Simulation summary

We ran r2SCAN+rVV10 on a bilayer of GaSe-type Ga2SeTe (Se-Ga-Ga-Te from the bottom) on SnSe2 with its upper layer shifted 7/12 of the cell's long diagonal from AbC CbbC stacking (sites lettered bottom to top, anions in capitals, strained to a common lattice, AbC AccA at 1/3) (remark: not checked against measurements) and found that its energy relative to AbC AccA stacking is 11.55 meV per unit cell, its spacing of the atomic planes bounding the van der Waals gap is 3.263 angstrom and its electrostatic potential offset between vacuum plateaus (top minus bottom) is 381.7 mV.